r2SCAN ΔSCF run on 2H-MoS2 (#194), complex formed by a Se dopant on a S site and a Cl dopant on a S site, 2H polytype, at the measured lattice, charge +1, atom: Mo with 4 S at 2.39 to 2.40 Å, 1 Cl at 2.46 Å and 1 Se at 2.52 Å, 2.5 Å from the defect (remark: such values missed their lab check, which had only other elements) finished: Mo 3d core-level binding energy shift from the defect-free crystal = 0.53 eV, Mo 3d initial-state CLS vs. defect-free bulk = 0.58 eV, final-state contribution to the Mo 3d core-level shift relative to the perfect crystal = -0.05 eV
HSE06 ΔSCF on HSE06+D3(BJ) geometries run on monolayer MoS2 capped with amorphous HfO2, Mo atom (bonded to 5 S at 2.36 to 2.39 Å; 2.4 Å from the defect's centre; 3.0 Å into the monolayer MoS2 from the other interface) at an S vacancy (charge 0; 1.5 Å into the monolayer MoS2 from the interface) in a stack (remark: atoms' shifts narrowly missed their lab check; one small model of the interface) finished: Mo 3d binding-energy shift relative to the defect-free monolayer MoS2 mean line = -0.13 eV